[one-shot HSE06 on r2SCAN+rVV10 orbitals and geometries] freestanding HfO2 membrane with (100) faces and 6 cation layers, derived from the polar oIII polymorph (Pca2_1), top and bottom surfaces each with 2 NH replacing oxygen per 25 Å² cell, polar direction c (remark: not checked against measurements; sensitive to the arrangement of H): change in ionisation energy from the bare film (from the bulk band edge, mean of both faces) = -2.14 eV